Simulation summary

Y2Cr2O7 in I41/a; derived from displacements and Berry phases for the dielectric response (r²SCAN+U); mean wavenumber of the polar vibrational modes: 85 cm-1
stannite Cu2HgSiTe4 in I-42m, temperature: 300; r²SCAN; r2SCAN-BTE phonon thermal conductivity at 300 K, maximised over all directions: 2.69 W/m-K; average lattice thermal conductivity κL at 300 K without isotope scattering (Boltzmann transport equation, r2SCAN): 2.53 W/m-K; four-phonon scattering rate of heat-carrying phonons normalized to their total rate at 300 K (Boltzmann equation, r2SCAN functional): 20.2 %; mean free path above which phonons carry half of the heat at 300 K (Boltzmann transport, r²SCAN): 122.0 nm; lattice thermal conductivity along the a axis at 300 K from the Boltzmann transport equation with r2SCAN: 2.69 W/m-K; b-axis κl at T = 300 K obtained by solving the BTE with the r²SCAN functional: 2.69 W/m-K
As3Cd4Cs in P4/mmm; r²SCAN, from the elastic constants; longitudinal elastic wave velocity of the polycrystalline aggregate: 2.94 km s⁻¹; polycrystalline transverse sound velocity: 1.65 km s⁻¹; ΘD (elastic): 177 K
AgCu2PS4 in Pmn21; r²SCAN; V/N: 18.5 Å^3/atom
La2OSe2 in P21/c; r²SCAN+rVV10; V/N: 24.5 Å^3/atom
O3PdSr2 in Immm; HSE; calculated band-gap energy: 2.05 eV
NNbZr in P4/nmm; GGA-PBEsol; modulus of rigidity: 103 GPa; tensile modulus: 266 GPa
NbOSc3 in Pm-3m; r²SCAN, for the best-conducting or the mean polarisation (remark: above a zero of ε1 at 1.34 eV that is too damped to count); lowest plasmon energy (best-conducting or mean polarization): 8.60 eV
O5RaZr2 in C2/m; r²SCAN; modulus of rigidity: 56 GPa; tensile modulus: 147 GPa
B6Sc2Ta in P6/mmm; r²SCAN; V/N: 9.6 Å^3/atom
SSb4Sc5 in R-3m; r²SCAN+rVV10, for the best-conducting or the mean polarisation (remark: above a zero of ε1 at 0.72 eV that is too damped to count); lowest plasmon energy (best-conducting or mean polarization): 16.32 eV
CTiV2 in Cmcm; r²SCAN; V/N: 11.4 Å^3/atom